Simulation summary

Compound	Case	Functional	Remark	H–O separation at the saddle point for the bond that forms [Å]	dTS(S–C) of the bond cleaved in the reaction [Å]	dTS(C–H) of the bond cleaved in the reaction [Å]	Lower bound for the imaginary normal-mode frequency of the first-order saddle point [1/cm]
amine-functionalized monoclinic HfO2(001) bearing 3.8 bridging NH2 and 3.8 bridging OH groups per square nanometer	reaction C4H9S* → C4H8 + S* + H* at a full inhibitor layer of butanethiol (bound by BuSH + NH2* → C4H9S* + NH3; 3.8 per nm²), 1.06 nm² surface unit cell	r2SCAN+rVV10	other bonds change too; the slab has a lower form	1.26	2.41	1.42	1370